Calculated properties

ωB97M-V//r2SCAN+rVV10 gives the reaction N-H* + Ta(NtBu)(NMe2)3 → N-Ta(NtBu)(NMe2)2* + HNMe2 (Ta(NtBu)(NMe2)3 = (tert-butylimido)tris(dimethylamido)tantalum) on a-Si3N4 slab terminated by NH2 (4.3 nm⁻²) and NH (4.3 nm⁻²) (1.16 nm² periodic slab model) (remark: r2SCAN+rVV10 missed its lab check on barriers; crowded by its periodic images; its edge-sharing tetrahedra may be unusually reactive; one patch of a glass that a learned potential made; the slab has a lower form) a barrier height measured from the adsorbed state of 0.62 eV and an ETS relative to the separated reactants of -0.65 eV.